DFT results

According to r2SCAN+U, NiMn2O4 in Imma (at 300 K) has an a-axis lattice thermal conductivity of 23 W/mK, a lattice contribution to the b-axis thermal conductivity of 18 W/mK and a κL,c of 18 W/mK.